Na2ZnSiTe4 (space group I-4, tetragonal)
functional: PET-OMat-S+D3(BJ) (machine-learned potential)
remark: doubtful: the cell is unstable against strain in DFT
elastic constant C11: 50.13 GPa
elastic constant C12: 23.83 GPa
elastic constant C13: 18.01 GPa
elastic constant C33: 23.33 GPa
elastic constant C44: 13.84 GPa

Y2TaCo2 (space group Immm), +3% biaxial strain in the (001) plane, other dimensions held
functional: SOGGA
density of states within about 0.2 eV of the Fermi level: 0.948 states/eV per atom
energy relative to the unstrained cell: 27.72 meV/atom
mean in-plane stress, positive in tension: 7.524 GPa

MgCN2 (space group R-3m), -2% uniaxial strain along [0001]
functional: r²SCAN+rVV10
volume: 10.6 Å³/atom

carbon diselenide (space group Cmce, orthorhombic), at 0.5 GPa
functional: rVV10
bulk modulus: 13 GPa

Ba2SrTi3O9 (space group Pm, monoclinic)
functional: SCAN
remark: doubtful
hole mass (harmonic mean over directions): 1.270 m_e

lithium gallium selenide (space group Pccm, orthorhombic), Pccm order with 50% unlike pairs
functional: rev-vdW-DF2
energy relative to the Ibam order: 23.57 meV/atom

wolframite-type zinc tungstate
functional: GGA-PBEsol
elastic Debye temperature: 404.1 K

MoRu2 (space group C2/m, monoclinic), +2% uniaxial strain along [100]
functional: GGA-PBEsol
volume: 14.1 Å³/atom

Mg2Hg2S3Te (space group Pmmm, orthorhombic)
functional: TM
volume: 21.4 Å³/atom

Cd3Be5S4Se4 (space group P3m1, trigonal)
functional: TASK
calculated band gap: 2.01 eV

InAl2As2Sb (space group Cm)
functional: mBEEF
hole mass (harmonic mean over directions): 0.193 m_e

Ti4Ru (space group R-3m, rhombohedral)
functional: SCAN
formation energy: -0.39 eV/atom

Pd3In (space group Pm-3m, cubic), +1.6% uniaxial strain along [111], other dimensions held
functional: SevenNet-l3i5 (machine-learned potential)
energy relative to the unstrained cell: 2.825 meV/atom
uniaxial stress, positive in tension: 3.339 GPa

sodium ferrate (space group Cmcm, orthorhombic)
functional: GGA-PBEsol
remark: doubtful
hole mass (harmonic mean over directions): 2.241 m_e

ScTiRu (space group Pmmm, orthorhombic)
functional: PET-OMat-S (machine-learned potential)
lowest optical phonon at the zone centre (negative if imaginary): 88.05 cm⁻¹

Ta2W2Ru (space group I4/mmm, tetragonal)
functional: M06-SX
density of states within about 0.2 eV of the Fermi level: 0.308 states/eV per atom